## rutile MgF2 (P42/mnm), interstitial Ru
r2SCAN meta-GGA results
shortest Ru–F separation, defect charge +4: 1.90 Å
shortest Ru–F separation, defect charge +3: 1.98 Å
shortest Ru–F separation, defect charge +2: 2.04 Å
shortest Ru–F separation, defect charge +1: 2.09 Å
shortest Ru–F separation, defect charge 0: 2.14 Å
shortest Ru–F separation, defect charge -1: 2.12 Å

## a 4-atom Zn cluster on α-cristobalite SiO2(101) with 4.9 F per nm², lowest flat-lying form
r2SCAN+rVV10 results
remark: the flat form may be barely stable, or a saddle; the flat form isn't level
minimum Zn-Zn interatomic distance in the cluster: 2.66 Å
nearest-neighbour distance to surface F: 3.27 Å
total Bader charge of the cluster: 0.12 e
cluster net spin magnetic moment from Hirshfeld analysis: 0.0 μB
cluster–support adhesion energy, E$_{adh}$ (gas-phase cluster fixed in the adsorbed geometry as reference, positive for binding): 0.49 eV